Calculated properties

When hexagonal TaInO2 (P-6m2, #187) is calculated with r2SCAN+rVV10, the DOS near E_F (about ±0.2 eV) is 0.266 states/eV per atom. We ran DFT (PBE) on orthorhombic Y3Fe5Ge (Imma, #74) and found that its largest on-site spin moment is 2.340 μB. We ran DFT (r2SCAN) on monoclinic ordered Ge0.4Si0.6 (C2/m, #12) (-2% isotropic strain within the (001) plane) and found that its calculated energy band gap is 0.47 eV. We ran DFT-LDA on cubic strontium zirconate (Pm-3m, #221) and found that its electron effective mass is 0.47 mₑ. When ZrCoP (F-43m) is calculated with DFT (PBE), the formation energy is -1.00 eV per atom. We ran SevenNet-0+D3(BJ) (machine-learned potential) on hexagonal ordered InGa0.5Al0.5Se3 (P-6m2, #187) and found that its formation energy is -0.51 eV per atom. When ZrMn2 Laves phase is calculated with DFT (PBEsol) (remark: doubtful), the magnetic moment is 0.33 μB per atom. We ran SevenNet-l3i5+D3(BJ) (machine-learned potential) on ScInN2 (P4/mmm) (-3% uniaxial strain along [110]) (remark: without LO-TO splitting) and found that its highest-frequency Γ mode without LO–TO splitting is 476 cm⁻¹.